According to G0W0@ωB97X-D3(BJ)//ωB97X-D3(BJ), gaseous SiF3(NiPr2) (name: (diisopropylamino)trifluorosilane) (remark: not checked against measurements) has a binding energy of occupied level 27, counted from the highest, with levels of like energy grouped of 38.1 eV.